{"compound": "gaseous CoH(chd)", "system": "name: (1,3-cyclohexadiene)hydridocobalt", "method": "binary-encounter-Bethe (BEB) theory on G0W0 levels//ωB97X-D3(BJ)", "remark": "not checked against measurements", "Maxwellian EII rate coefficient at kT_e = 2 eV [m³/s]": 8.4e-16, "Maxwellian EII rate coefficient at kT_e = 3 eV [m³/s]": 5.3e-15, "Maxwellian EII rate coefficient at kT_e = 5 eV [m³/s]": 2.9e-14, "Maxwellian EII rate coefficient at kT_e = 10 eV [m³/s]": 1.4e-13}
{"compound": "polar orthorhombic (Pca21) HfO2 with Sc on 3.12% of the cation sites and H on 1.56% of the anion sites", "system": "stress-free, one quasi-random Hf31ScO63H cell", "method": "r2SCAN+rVV10", "mean bond length around H [Å]": 2.174}
{"compound": "TS geometry for migration of atomic oxygen into the CoAl(110) surface terminated by both Al and Co", "system": "O adlayer at 4.4 atoms nm⁻², 3 per cell, its weakest-bound atom between the most stable site no deeper than 2.15 Å and the most stable site 2.15–4.3 Å deep, other adatoms left on the surface", "method": "rev-vdW-DF2", "smaller of the two oxygen normal-mode frequencies transverse to the reaction path with the host immobilized [1/cm]": 316, "O local vibrational mode (LVM) frequency, higher of two normal to the migration path, host frozen [1/cm]": 704}
{"compound": "α-cristobalite SiO2(101) with 4.9 single silanols per nm²", "system": "reaction O-TaCl4* + AlHMe2 → O-TaHCl3* + AlMe2Cl (ligand swap with a co-reactant; following O-H* + TaCl5 → O-TaCl4* + HCl; the grafted Ta is bonded to one O and one OH of the surface), 1.63 nm² cell", "method": "r2SCAN+rVV10", "remark": "the saddle may be that of another motion", "zero-point correction to E_a from the adsorbed state [eV]": -0.02, "ZPE(TS) − ZPE(separated reactants) [eV]": 0.07}
{"compound": "dangling bond of N3≡Ga• type near the SiO2 interface with both polar faces of Al0.25Ga0.75N", "system": "0.6 Å into the Al0.25Ga0.75N from interface 1, the metal face, (0001), of Al0.25Ga0.75N against SiO2, total charge 0, reaction: among the atoms of Ga-H + HF, a step that breaks Ga-H and O-H and forms Al-F, Ga-O, Ga-O and H-H", "method": "r²SCAN", "remark": "one path at one site in one model; a more direct path may be much lower; may include a change elsewhere in the stack; more than one step, with one saddle converged; not checked against measurements", "E_TS − E_IS [eV]": 0.82, "activation energy of the reverse reaction [eV]": 0.33}
{"compound": "wurtzite GaN with Li on 8.33% of the cation sites and Hf on 16.7% of the cation sites", "system": "stress-free, one quasi-random Ga36Hf8Li4N48 cell, uniform polarization reversal through the layered hexagonal structure", "method": "r²SCAN", "remark": "the same calculation in r2SCAN+rVV10 missed its lab check; real films switch at far lower fields", "intrinsic E_c from the steepest slope of the path (forward) [MV/cm]": 23.2, "intrinsic E_c from the steepest slope of the path (backward) [MV/cm]": 24.4}
{"compound": "initially clean Al(100) with 0.8 O atoms added per nm²", "system": "recoil ejection of O from the surface, one trajectory with 9.129 eV imparted along the outward normal to the topmost atom, O, held to the surface by 3 O-Al bonds, 1.27 nm² surface cell at 0 K", "method": "r2SCAN molecular dynamics", "normal kinetic energy of the O atom at 61.21 fs [eV]": 1.06}
{"compound": "hydroxylated (001) surface of anatase TiO2, bearing 4.7 terminal OH groups per square nanometre", "system": "reaction OH* + H2O2 → OOH* + H2O (surface group's replacement), surface cell area 1.28 nm²", "method": "HSE06-D3(BJ)//r2SCAN+rVV10", "remark": "not checked against measurements", "adsorption energy before reaction (negative if bound) [eV]": -0.83, "E(separated products) − E(separated reactants) [eV]": 0.11, "reaction energy at the most stable site found, from separated reactants to separated products [eV]": -0.20, "product-complex energy relative to the separated reactants (products adsorbed, not yet desorbed) [eV]": -0.43, "energy cost of desorbing the gaseous product from the surface [eV]": 0.53}
{"compound": "Si4O5N2 on Si(001)", "system": "Si atom (bonded to 4 Si at 2.31 to 2.35 Å; 2.8 Å from the defect's centre; 5.1 Å into the Si from the interface) at interstitial H (charge +1; 5.4 Å into the Si from the interface) in a stack", "method": "PBEsol ΔSCF on HSE06 geometries", "remark": "atoms' shifts narrowly missed their lab check; one small model of the interface; the frozen core made Si's shifts 12% too large in test molecules", "Si 2p core-level shift (CLS) referenced to the same atom in the defect-free cell [eV]": 0.35, "initial-state Si 2p binding energy shift relative to the same atom in the defect-free structure [eV]": 0.36, "final-state (screening) contribution to the Si 2p binding energy shift relative to the same atom in the defect-free structure [eV]": -0.01}
{"compound": "gas-phase abstraction reaction between Cu(Me-amd) and oxygen atoms producing Cu(CH3NC(CH2)NCH3) plus OH", "system": "Me-amd: N,N'-dimethylacetamidinate", "method": "PW6B95-D3(BJ)//ωB97X-D3(BJ)", "remark": "the same calculation in ωB97M-V missed its lab check on transition metals' reaction enthalpies", "H(products) − H(reactants) at 298 K [kJ mol⁻¹]": -27.7}
{"compound": "ferroelectric orthorhombic hafnium oxide", "system": "N_{O}-F_{O}, charge +1, spin 1/2, on the O site with 3 Hf at a mean 2.10 Å and the O site with 3 Hf at a mean 2.10 Å, about C1 symmetry, nucleus: Hf with 6 O at 2.03 to 2.28 Å and 1 N at 2.20 Å, 2.2 Å from the atom with the most spin", "method": "r2SCAN on HSE06 geometries", "remark": "the electron may be partly the host's own", "spin density integrated over the atom's Voronoi cell [electrons]": -0.007}
{"compound": "diamond-cubic germanium", "space_group": "Fd-3m, No. 227", "system": "Ni_{i}, using measured cell parameters, net charge 0", "method": "r²SCAN", "Ge Bader charge (mean of 6 atoms, 2.4 Å from defect centre) [e]": -0.03, "atoms-in-molecules (AIM) charge of one germanium atom 3.6 Å from the defect's center [e]": 0.01, "Ge Bader charge (mean of 7 atoms, 3.7 Å from defect centre) [e]": 0.01, "Ge Bader charge (mean of 3 atoms, 4.7 Å from defect centre) [e]": 0.03}
{"compound": "solid Cd(C8H18O4)(hfac)2 (C8H18O4 has SMILES COCCOCCOCCOC)", "system": "molecular crystal, space group Pna2_1, Z = 4", "method": "PBE0-D4//rev-vdW-DF2", "remark": "the same calculation in rev-vdW-DF2 missed its lab check on differences between like compounds; melting and decomposition are ignored; this method overstates metal-organics' vapor pressures, on average over tenfold; a very soft mode may overstate the entropy and pressure", "log10 of the 25 °C saturation vapor pressure in Pa": 0.2, "log10 of the 75 °C saturation vapor pressure in Pa": 2.9, "log10 of the 125 °C saturation vapor pressure in Pa": 4.9, "log10 of the 175 °C saturation vapor pressure in Pa": 6.4, "temperature giving 1 Torr saturation vapor pressure over the solid [K]": 332}
{"compound": "reaction Ru(cymene)(tmm)* → Ru(CH2C(CH)CH2)(cymene)* + H* on Ru(0001) precovered with 7.5 NH per nm²", "system": "1.59 nm² cell, cymene: p-cymene, tmm: trimethylenemethane", "method": "harmonic transition-state theory on RPBE//rev-vdW-DF2", "remark": "the layer has a lower arrangement that the search missed; may be too fast, as any rise to the separated fragments isn't counted; the reactant is unbound in this method, so this means little", "decadic logarithm of the forward rate coefficient in s⁻¹ at 200 °C": -2.7, "decadic logarithm of the forward rate coefficient in s⁻¹ at 300 °C": 0.0, "decadic logarithm of the forward rate coefficient in s⁻¹ at 400 °C": 1.9}
{"compound": "one F atom on free-standing monolayer 1H-WS2 with one S vacancy in the upper face", "system": "at the transition state for passing through", "method": "HSE06-D3(BJ) on r2SCAN+rVV10 geometries", "remark": "bonds of the sheet break open", "total magnetization [μ_B]": 1, "calculated gap between the highest occupied and lowest unoccupied states at Γ for a sheet supercell of 80 atoms [eV]": 0.55}
{"compound": "water-induced Si–O bond scission in aqueous SiF3-OSi(OH)3 (a molecular model of SiO2)", "system": "1 extra explicit H2O, pure water, associative mechanism", "method": "ωB97M-V/SMD//B3LYP-D4", "remark": "this method missed its lab check", "electronic energy of the pre-reaction complex with respect to the separated reactants [kJ mol⁻¹]": -40.2, "ΔE_elec of TS1 (Si-O formation) vs. separated reactants [kJ mol⁻¹]": -37.6, "electronic energy of the first intermediate (adduct) relative to the separated reactants [kJ mol⁻¹]": -39.5, "electronic energy of the second saddle point (H transfer) relative to the separated-reactant asymptote [kJ mol⁻¹]": -28.4, "relative electronic energy of the second intermediate (adduct, separated reactants set to zero) [kJ mol⁻¹]": -36.1, "relative electronic energy of intermediate 3 (adduct, separated reactants as zero) [kJ mol⁻¹]": -21.5}
{"compound": "gas-phase reaction Ti(OH)2F2 + H2O → Ti(OH)3F + HF", "method": "CCSD(T)//ωB97X-D3(BJ)", "remark": "the same calculation in ωB97M-V missed its lab check on activation energies; the saddle lies below the separated products; its basis overbinds saddles with such heavy atoms, so the barrier is probably too low", "298 K activation enthalpy for the singlet channel measured from the separated-reactant asymptote [kJ mol⁻¹]": 25.9}
{"compound": "4H-silicon carbide", "space_group": "P63mc, No. 186", "system": "C_{i}-Mg_{Si}, 4H polytype, charge +1, spin 1/2, on the quasi-cubic site of Si, about Cs symmetry, nucleus: Mg with 5 C at 1.89 to 2.11 Å and 3 Si at 2.32 to 2.55 Å, part of the defect, 1.91 Å from the atom with the most spin", "method": "PBEsol on HSE06 geometries", "remark": "the isotropic part lacks core polarization", "²⁵Mg isotropic hyperfine coupling constant [MHz]": -2.77, "b(²⁵Mg) = (A∥ − a)/2 [MHz]": -1.26}
{"compound": "titanium monosilicide", "space_group": "Pnma, No. 62", "system": "bound He–vacancy pair, with the vacancy on the Si site,, He in 3-fold Ti coordination", "method": "r²SCAN", "He Bader charge [e]": -0.13, "V_Bader(He) [Å3]": 5.6}
{"compound": "niobium", "space_group": "Im-3m, No. 229", "system": "substitutional Co on the Nb site at the 1/2⟨111⟩ screw dislocation, 1/2⟨111⟩ dislocation, line along ⟨111⟩, one defect every 8.5 Å along the dislocation", "method": "GGA-PBEsol", "distance between Co and its closest neighboring atom at the core [Å]": 2.67, "q_Löwdin(Co) at the dislocation core [e]": 0.38, "separation between the most favourable binding site and the centre of the dislocation core [Å]": 8.9, "excess Voronoi volume of the lowest-energy site, evaluated in the undecorated dislocation core [%]": -0.6}
{"compound": "gas-phase dissociative electron attachment e⁻ + AsH(NEt2)2 → AsH(NEt2) + NEt2⁻", "method": "B2GP-PLYP-D3(BJ)//ωB97X-D3(BJ)", "remark": "not checked against measurements", "thermodynamic energy threshold E_thr at 0 K [eV]": 1.56}
{"compound": "iridium monosilicide", "space_group": "Pnma, No. 62", "system": "Br_{i}, Br on the Si site with the host atom pushed off it, p(HBr) = p(H2) = 1 bar, assuming no compound formation", "method": "RPBE on rescaled r2SCAN geometries", "remark": "not checked against measurements; the lowest interstitial has a host atom off its site, which may take a high barrier to reach; the small cell strains the interstitial, raising its energy", "base-10 logarithm of the solid solubility of bromine at 100 °C in atoms per matrix atom": -89.6, "base-10 logarithm of the solid solubility of bromine at 400 °C in atoms per matrix atom": -51.9, "base-10 logarithm of the solid solubility of bromine at 800 °C in atoms per matrix atom": -34.2}
{"compound": "β-Ga2O3", "space_group": "C2/m", "system": "Ca on Ga's site next to interstitial H, on the Ga site with 6 O neighbours at a mean 2.00 Å, net spin 1 μB at charge +1 and 0 μB at charge 0", "method": "HISS", "remark": "such values missed their lab check", "vertical emission energy for radiative electron capture at charge state +1 [eV]": 2.77}
{"compound": "stibnite antimony trisulfide", "space_group": "Pnma, No. 62", "system": "Al_{i}", "method": "r2SCAN+rVV10 with HSE06 band edges", "remark": "a lower state may be missing", "charge-state transition level (+/3+) referenced to the VBM [eV]": 1.03, "charge-state transition level (+/3+) under the CBM [eV]": 0.80}